With DFT-PBEsol, we obtain for Ca4AuBi3 (P4/mmm) a DOS within ~0.4 eV of E_F of 0.328 states/eV per atom. Calculations on the (001) surface of TiV3 (P4/nmm) (12.5 Å film) with DFT-PBEsol yield a vacuum work function of 3.57 eV. With N12, we obtain for Ir7NiSn2Ge2 (Cm, monoclinic) a DOS within ~0.4 eV of E_F of 0.684 states/eV per atom. With HISS+SOC, we obtain for a (0 1 0)-oriented surface of Cs2AgNbS4 (Fddd, orthorhombic) (d_slab = 7.0 Å) a calculated electronic band gap of 3.43 eV. With DFT-r2SCAN, we obtain for a neutral aluminum self-interstitial (Al(i)) in Y3IrNi2Al3 (P31m, trigonal) (27-atom supercell) a DOS within ~0.4 eV of E_F of 0.580 states/eV per atom. Calculations on a (10-10)-oriented surface of NbIr3 (P63/mmc, hexagonal) (d_slab = 9.6 Å) with DFT-HSE06 yield a calculated electronic band gap of 0.00 eV. With mTASK, we obtain for Hf5Ru4Ni (P4/mmm) a DOS within ~0.2 eV of E_F of 0.523 states/eV per atom. With TM, we obtain for a (1 0 0)-oriented surface of BeHgS2 (Pna21, orthorhombic) (d_slab = 16.0 Å) an ionization potential (IP) of 6.03 eV. With DFT-r2SCAN, we obtain for V substituting for In (site 2 of 2) in InSb-IV (Cmcm) (1 in 12) a DOS within ~0.4 eV of E_F of 0.325 states/eV per atom, a degree of spin polarisation around E_F of 6.79 %, a net spin magnetisation per cell of 2.733 μ_B and a maximum local spin moment of 2.514 μ_B. With HSE12s, we obtain for Sr2InSn (Fm-3m) a DOS within ~0.4 eV of E_F of 0.536 states/eV per atom. Calculations on a (1 1 0)-oriented surface of NiCuZnAl (P4mm, tetragonal) (d_slab = 6.1 Å) with DFT-PBEsol yield a surface energy γ of 1.57 J/m2. Calculations on a (1 0 0)-oriented surface of CoPSe (P21/c, monoclinic) (d_slab = 16.6 Å) with DFT (LDA) yield an electron affinity (EA) of 4.98 eV. Calculations on Nb2CoSi2 (Immm, orthorhombic) with DFT-r2SCAN yield a V/N of 14.0 Å³ per atom. With DFT-PBEsol, we obtain for mercury incorporated on the indium sublattice (HgIn) in MnAgIn2Te4 (I-42m, tetragonal) (1-in-8 replacement) a DOS within ~0.4 eV of E_F of 0.294 states/eV per atom, a degree of spin polarisation around E_F of -67.36 %, a net spin magnetisation per cell of 17.33 μ_B and a maximum local spin moment of 3.982 μ_B. Calculations on germanium incorporated on the arsenic sublattice (GeAs) (site 2 of 4) in Ga6AlAs7 (Imm2, orthorhombic) (1-in-14 replacement) with DFT-r2SCAN yield an a-axis length of 3.998 angstrom, a cell parameter along the b axis of 28.16 angstrom, a c-axis lattice parameter of 5.674 angstrom, a doped-site bond distance d_avg, averaged over the 4 nearest neighbours of 2.433 angstrom and an atomic volume change ΔΩ/Ω_0 of 0.186 %. With r²SCAN+SOC, we obtain for Na2LiNb3Rh3In3 (Imm2, orthorhombic) a heat of formation of -0.20 eV atom⁻¹.